Computed values

We ran DFT (r2SCAN) on Re substituting for Mn (site 1 of 2) in Mn4AuC2As in P-6m2 (1 in 16) and found that its electronic density of states near the Fermi level (within about 0.4 eV) is 0.430 states/eV per atom, its spin polarisation of the electronic states near the Fermi level is -18.21 %, its net spin magnetisation per cell is 39.71 Bohr magnetons and its largest single-site spin moment (m_max) is 2.929 Bohr magnetons.
When Y2Co2In in P4/mbm is calculated with DFT (PBEsol), the volume is 19 Å³ per atom.